| Crystal | Case | Method | Remark | Impurity segregation energy with respect to a substitutional lattice site in bulk RuAl (negative if bound) [eV] |
|---|---|---|---|---|
| P substituting for Al at the Σ7 (321)[-111] symmetric tilt grain boundary in CsCl-type RuAl | most open Al substitutional site, solute coverage 1/1.00 nm⁻² | r²SCAN | not checked against measurements | 0.21 |